Calculated properties

Mg impurity at a coherent Rh(111)–Ru(0001) interface, one solute atom per 0.75 nm², with Ru strained -0.6% and -0.6% to fit a 1:1 surface-cell match at 0° rotation; RPBE (remark: the same calculation in r2SCAN missed its lab check; an idealized interface, with no sites tried inside the Ru; the conductor would break within itself first); Rice-Wang change in the work of separation per solute atom (negative if embrittling) (solute on the Ru fracture surface) 0.21 eV
Mn substituting for Ni at the coincidence interface of NiAl(110) with Ru(0001), one solute atom per 0.93 nm², matched at 8:15 surface cells, rotated by 30°, Ru strained by -0.2% and -2.2%; DFT-PBEsol (remark: the same calculation in r2SCAN missed its lab check; an idealized interface, with no sites tried inside the Ru; the conductor would break within itself first); Rice-Wang change in the work of separation per solute atom (negative if embrittling) (solute on the NiAl fracture surface) 0.47 eV